{"compound": "clean p(2×2)-reconstructed Si0.5Ge0.5(100) surface with asymmetric dimers", "system": "Cl atom (bonded to Zr; one of 2 alike) of intact adsorbed ZrCl4, 0.82 nm⁻² coverage", "method": "HSE06 ΔSCF on r2SCAN+rVV10 geometries", "remark": "its lab check passed, but had no case like this; one random arrangement of the alloy", "EB(Cl 2p3/2) (adsorbate-free surface E_vac = 0, calibrated to one experimental line) [eV]": 203.42}
{"compound": "m-ZrO2", "system": "(Si_Zr + Nb_Zr) complex, charge 0, spin 1/2, about C1 symmetry, nucleus: Nb with 7 O at 2.00 to 2.51 Å, part of the defect and with the most spin", "method": "HSE06", "remark": "transition-metal guests' couplings missed their lab check; the orbital term is left out, and may be large", "dipolar ⁹³Nb hyperfine coupling T (A∥ = A_iso + 2T) [MHz]": 96.4}
{"compound": "the aqueous cleavage of the Si-O bond of Si(OSiH3)2(OH)-OSiH3 (a cluster model of SiO2) by H3PO4 with H3O⁺", "system": "3 further explicit waters, etchant at 1 mol/L, its parts already together, associative path", "method": "LC-ωPBE-D3(BJ)/SMD//B3LYP-D4", "remark": "this method missed its lab check", "Gibbs free energy of the product complex relative to the separated reactants at 25 °C [kJ/mol]": 36.6}
{"compound": "indium zinc oxide (amorphous, 2 In per 1 Zn)", "system": "In atom (bonded to 6 O; 3.32 Å from the defect) at interstitial H (charge -1; as H on metal; nearest metals Zn at 1.7 Å, In at 1.9 Å, In at 2.7 Å, In at 3.1 Å and In at 3.2 Å)", "method": "LAK on r2SCAN geometries", "remark": "such values missed their lab check, which had only other elements; a learned potential made the glass; usually not the lowest form at this charge", "C_Q (e²qQ/h) of ¹¹⁵In [MHz]": 247}
{"compound": "bare Pt(111) surface", "system": "ordered monolayer of the alcohol C12H26O (R-OH → RO* + ½ H2, R = dodecyl), molecules packed at 4.28 per nm², 2 to a cell", "method": "rev-vdW-DF2", "tail gauche bond count [per cell]": 0, "average number of bonds to the surface [per molecule]": 1, "mean bond length between adsorbate O and surface Pt [angstrom]": 2.00}
{"compound": "the reaction TiCpCl3* → TiCl3* + (Cp)* on Al-terminated Al3Ti(110) precovered with 17.1 H per nm²", "system": "1.4 nm² cell", "method": "harmonic transition-state theory on optB88-vdW//rev-vdW-DF2", "remark": "the same calculation in rev-vdW-DF2 missed its lab check on clean surfaces' barriers; the layer rearranges into a higher form than its reference, and a lower one may exist; the search may have missed a lower arrangement of the layer; the path may rise further; only an estimate, as no saddle converged; may be too fast, as any rise to the separated fragments isn't counted", "decadic logarithm of the forward rate coefficient in s⁻¹ at 200 °C": -0.7, "decadic logarithm of the forward rate coefficient in s⁻¹ at 300 °C": 1.7, "decadic logarithm of the forward rate coefficient in s⁻¹ at 400 °C": 3.3}
{"compound": "O monovacancy near the interface of SnO(001) capped with amorphous Al2O3", "system": "2.7 Å into the SnO from interface 1, total charge +2, reaction: H in the O vacancy + H on a nearby anion → the vacancy + H2", "method": "HSE06+D3(BJ)", "remark": "one path at one site in one model; not checked against measurements", "reaction energy ΔEr (EFS − EIS) [eV]": 1.16}
{"compound": "cleavage of CH3CH2I* into CH3CHI* and H* on the (111) face of iridium predosed with 2.5 Me-amd per square nanometre", "system": "1.61 nm² cell, Me-amd: N,N'-dimethylacetamidinate", "method": "harmonic transition-state theory on r2SCAN+rVV10//rev-vdW-DF2", "remark": "the same calculation in rev-vdW-DF2 missed its lab check on clean surfaces' barriers", "decadic logarithm of the forward rate coefficient in s⁻¹ at 200 °C": 3.1, "decadic logarithm of the forward rate coefficient in s⁻¹ at 300 °C": 4.6, "decadic logarithm of the forward rate coefficient in s⁻¹ at 400 °C": 5.7, "log10 kb (s⁻¹ per site, unit coverages) at 300 °C": 0.2}